r2SCAN+rVV10 on rescaled rev-vdW-DF2 geometries run on Si/Ti-terminated C54-TiSi2(131) with one Ti atom at 0.6 Å depth replaced by Sn, unit cell with a < b < c, Sn leaves the site during geometry optimization (remark: the same calculation in rev-vdW-DF2 missed its lab check on pure metals) finished: Sn-for-Ti substitution energy vs. α-Sn(s) and Ti(s) = 2.72 eV, energy of segregation from the corresponding site 4.6 Å deep to this site (negative if favorable) = -1.67 eV